Computed values

We ran HSE06 on r2SCAN geometries on an O atom (bonded to 1 In and 2 Zn; to 2 In and 2 Zn without the defect; 3.12 Å from the defect) at an O vacancy (charge +2; the missing O was bonded to 1 In and 2 Zn; nearest metals Zn at 2.1 Å, Zn at 2.1 Å, In at 2.5 Å, In at 3.4 Å and Zn at 3.5 Å) in amorphous In-Zn oxide (In:Zn = 1:1) (remark: such values missed their lab check; a learned potential made the glass) and found that its ¹⁷O QCC (C_Q) is 4.83 MHz. We ran HSE06 on r2SCAN geometries on an O atom (bonded to 2 In and 1 Ga; 2.54 Å from the defect) at interstitial H (charge -1; as H on metal; nearest metals In at 1.8 Å, In at 2.1 Å, Ga at 2.7 Å, In at 3.2 Å and Ga at 3.4 Å) in a-InGaO (In:Ga = 1:1) (remark: such values missed their lab check; a learned potential made the glass; usually not the lowest form at this charge; includes a lasting rearrangement of the glass) and found that its ¹⁷O QCC (C_Q) is 4.98 MHz. When an O atom (bonded to 2 Ga and 1 Zn; 1.74 Å from the defect) at interstitial H (charge -1; as a hydroxyl; nearest metals Zn at 2.4 Å, Ga at 2.4 Å, Ga at 2.4 Å, Zn at 2.5 Å and Ga at 2.6 Å) in a-GaZnO (Ga:Zn = 2:1) is calculated with LAK on r2SCAN geometries (remark: such values missed their lab check; a learned potential made the glass; metals trap two of the electrons; includes a lasting rearrangement of the glass; the sign means little, as η is near 1), the ¹⁷O QCC (C_Q) is -3.68 MHz. When an O atom (bonded to 3 In and 1 Ga at 1.91 to 2.38 Å) in amorphous In-Ga oxide (In:Ga = 2:1) (defect-free, quenched sample 5) is calculated with r2SCAN with semicore states (remark: such values missed their lab check; a learned potential made the glass), the ¹⁷O QCC (C_Q) is -2.21 MHz. When an O atom (bonded to 3 Ga; 2.86 Å from the defect) (the higher in coupling of 2 such) at interstitial H (charge +1; as a hydroxyl; nearest metals Ga at 2.5 Å, Ga at 2.5 Å, Ga at 2.8 Å, Ga at 2.9 Å and Ga at 3.2 Å) in amorphous Ga2O3 is calculated with HSE06 on r2SCAN geometries (remark: such values missed their lab check; a learned potential made the glass; includes a lasting rearrangement of the glass), the ¹⁷O QCC (C_Q) is 6.65 MHz. When an O atom (bonded to 1 In, 2 Ga and 1 Zn at 1.94 to 2.12 Å) in In-Ga-Zn oxide (amorphous, 1:4:1 metal atomic ratio) (defect-free, quenched sample 8) is calculated with r2SCAN with semicore states (remark: such values missed their lab check; a learned potential made the glass; the sign means little, as η is near 1), the ¹⁷O QCC (C_Q) is 3.83 MHz. We ran r2SCAN with semicore states on an O atom (bonded to 1 Ga and 2 Zn at 1.80 to 1.92 Å) in In-Ga-Zn oxide (amorphous, 3:2:1 metal atomic ratio) (defect-free, quenched sample 5) (remark: such values missed their lab check; a learned potential made the glass) and found that its ¹⁷O QCC (C_Q) is 5.41 MHz. When an O atom (bonded to 4 Zn; 3.80 Å from the defect) at interstitial H (charge +1; as a hydroxyl; nearest metals Zn at 2.4 Å, Zn at 2.4 Å, Zn at 2.5 Å, In at 2.7 Å and Zn at 2.7 Å) in a-InZnO (In:Zn = 1:5) is calculated with HSE06 on r2SCAN geometries (remark: such values missed their lab check; a learned potential made the glass; the sign means little, as η is near 1), the ¹⁷O QCC (C_Q) is -1.25 MHz.